crystal, symmetry, functional, energy of formation [eV per atom]
Li6O3(O2)5, "Pm, No. 6", DFT (r2SCAN), -0.88
KAg4VO4, "F-43m, No. 216", r2SCAN+rVV10, -1.21